{"compound": "V_O with added Cl near the a-HfO2/a-InGaZnO4 interface", "system": "in the amorphous HfO2, 5.7 Å away from interface 1", "method": "TASK", "remark": "one site in one model; the passivant doesn't stay bonded at the defect; includes a wider rearrangement of the stack; its depth differs with its charge; the same calculation in HSE06 missed its lab check", "transition level above valence band of amorphous InGaZnO4 (+3/+1) [eV]": 0.61}
{"compound": "In on Si's site near the interface of amorphous SiO2 on amorphous InGaZnO4", "system": "5.8 Å into the amorphous SiO2 from interface 2, at a site bonded to 4 O", "method": "HSE06", "remark": "one site in one model; a metastable level; involves a charge at which the stack's own anions bond to each other; not converged with the cell's size; this method missed its lab check", "transition level above valence band of amorphous InGaZnO4 (+1/0) [eV]": 2.10, "transition level below conduction band of amorphous InGaZnO4 (+1/0) [eV]": 0.52, "transition level above valence band of amorphous SiO2 (+1/0) [eV]": 2.88, "transition level below conduction band of amorphous SiO2 (+1/0) [eV]": 4.59}
{"compound": "V_O with added H near the a-Al2O3/a-InGaZnO4 interface", "system": "in the amorphous Al2O3, 0.4 Å away from interface 2", "method": "HISS", "remark": "one site in one model; one charge is only metastable; the passivant doesn't stay bonded at the defect; the defect moves or rebonds away from this site; includes a wider rearrangement of the stack; an unsure charge correction; its depth differs with its charge; the same calculation in HSE06 missed its lab check", "transition level above valence band of amorphous InGaZnO4 (+3/+2) [eV]": 5.66, "transition level above valence band of amorphous InGaZnO4 (+3/+1) [eV]": 4.15}